{"compound": "amorphous SiO2 with 4.1×10¹⁴ OH/cm²", "system": "reaction [C2H2N3]* + Mo(CO)6 → [C2H2N3]Mo(CO)5* + CO at a full inhibitor layer of 1,2,4-triazole (bound by triazole + OH* → C2H2N3* + H2O; 3.4 per nm²), 1.45 nm² surface unit cell", "method": "r2SCAN+rVV10", "remark": "not checked against measurements; an unconfirmed saddle; one patch of a glass that a learned potential made; the slab has a lower form", "ΔE‡ relative to the separated reactants [eV]": 0.80, "energy barrier with respect to the adsorbed state [eV]": 1.41}
{"compound": "bare Cu(111) slab", "system": "reaction Hf(NMe2)4 → C8H23HfN4* + H* (by C-H scission; Hf(NMe2)4 = tetrakis(dimethylamido)hafnium) at a full inhibitor layer of trichloro(propyl)silane (bound by Si(nPr)Cl3 → SiC3H7Cl2* + Cl*; 2.0 per nm²), less one molecule per cell,, 1.48 nm² surface unit cell", "method": "optB88-vdW//r2SCAN+rVV10", "remark": "not checked against measurements; the inhibitors move aside, over an unknown barrier", "ΔE‡ relative to the separated reactants [eV]": -0.79, "energy barrier with respect to the adsorbed state [eV]": 0.75, "reaction energy before product desorption, relative to the separated reactants [eV]": -1.40}
{"compound": "amorphous Al2O3 with 7.2×10¹⁴ OH/cm²", "system": "reaction [C5HF6O2]* + MoCl5 → Cl* + [C5HF6O2]MoCl4* at a full inhibitor layer of hexafluoroacetylacetone (enol) (bound by Hhfac + OH* → C5HO2F6* + H2O; 2.7 per nm²), 1.11 nm² surface unit cell", "method": "rev-vdW-DF2//r2SCAN+rVV10", "remark": "not checked against measurements; from a constrained structure, not a true saddle; one patch of a glass that a learned potential made; the slab has a lower form", "ΔE‡ relative to the separated reactants [eV]": 3.24, "energy barrier with respect to the adsorbed state [eV]": 3.64}
{"compound": "bare W(110) slab", "system": "reaction [S]* + MoO2Cl2 → Cl* + [S]MoO2Cl* at a full inhibitor layer of butanethiol (bound by BuSH → C4H9* + S* + ½ H2; 2.7 per nm²), 1.48 nm² surface unit cell", "method": "r2SCAN+rVV10", "remark": "not checked against measurements; the top may be a constrained point on the way into the layer", "ΔE‡ relative to the separated reactants [eV]": -0.63}
{"compound": "β-Si3N4(0001) with 6.0 OH/nm² and 6.0 NH/nm²", "system": "reaction O-H* + Ru(EtCp)2 → O-Ru(EtCp)* + EtCpH (Ru(EtCp)2 = bis(ethylcyclopentadienyl)ruthenium) at a full inhibitor layer of (dimethylamino)trimethylsilane (bound by SiMe3(NMe2) + H* → SiC3H9* + C2H7N; 2.0 per nm²), less one molecule per cell,, 1.50 nm² surface unit cell", "method": "ωB97M-V//r2SCAN+rVV10", "remark": "not checked against measurements; from a constrained structure, not a true saddle; the slab has a lower form", "ΔE‡ relative to the separated reactants [eV]": 0.40, "energy barrier with respect to the adsorbed state [eV]": 1.64, "ΔETS, inhibited minus uninhibited surface, each at its best site [eV]": -0.69}
{"compound": "amorphous HfO2 with 6.7×10¹⁴ OH/cm²", "system": "reaction O-H* + Hf(NEtMe)4 → O-Hf(NEtMe)3* + HNEtMe (Hf(NEtMe)4 = tetrakis(ethylmethylamido)hafnium) at a full inhibitor layer of butanethiol (bound by BuSH + OH* → C4H9S* + H2O; 3.3 per nm²), less one molecule per cell,, 1.19 nm² surface unit cell", "method": "optB88-vdW//r2SCAN+rVV10", "remark": "not checked against measurements; one patch of a glass that a learned potential made", "ΔE‡ relative to the separated reactants [eV]": -1.26, "energy barrier with respect to the adsorbed state [eV]": 0.24, "ΔETS, inhibited minus uninhibited surface, each at its best site [eV]": 0.92, "reaction energy before product desorption, relative to the separated reactants [eV]": -1.94, "energy of the separated products relative to the separated reactants [eV]": -1.65}
{"compound": "bare Ru(0001) slab", "system": "reaction [CO2]H* + RuO4 → [CO2]ORuO2(OH)* at a full inhibitor layer of HCOOH (bound by HCOOH → CHO2* + ½ H2; 7.6 per nm²), 1.57 nm² surface unit cell", "method": "rev-vdW-DF2//r2SCAN+rVV10", "remark": "not checked against measurements", "ΔE‡ relative to the separated reactants [eV]": -0.02, "energy barrier with respect to the adsorbed state [eV]": 1.07, "reaction energy before product desorption, relative to the separated reactants [eV]": -1.78}
{"compound": "bare Mo(110) slab", "system": "reaction Mo(NtBu)2(NMe2)2 → Mo(NtBu)2(NMe2)* + NMe2* (Mo(NtBu)2(NMe2)2 = bis(tert-butylimido)bis(dimethylamido)molybdenum) at a full inhibitor layer of aniline (bound by aniline → C6H6N* + ½ H2; 2.6 per nm²), less one molecule per cell,, 1.54 nm² surface unit cell", "method": "rev-vdW-DF2//r2SCAN+rVV10", "remark": "not checked against measurements; an unconfirmed saddle", "ΔE‡ relative to the separated reactants [eV]": -0.41, "energy barrier with respect to the adsorbed state [eV]": 0.49, "ΔETS, inhibited minus uninhibited surface, each at its best site [eV]": 3.60}